First-principles data

## sodalite-type Mg4P6N12S
DFT-PBEsol results
lowest ω_opt(Γ) (< 0 if imaginary): 164.7 cm^-1

## D022 VAl3 (I4/mmm), -0.8% strain applied along the [100] axis
DFT-PBEsol results
lowest ω_opt(Γ) (< 0 if imaginary): 221.7 cm^-1

## Ta3HfW2 (P4/mmm)
PET-OMat-S (machine-learned potential) results
lowest ω_opt(Γ) (< 0 if imaginary): 54.34 cm^-1

## Li4OBr2 (I4/mmm)
PET-MAD-S 1.6 (machine-learned potential) results
lowest ω_opt(Γ) (< 0 if imaginary): 88.81 cm^-1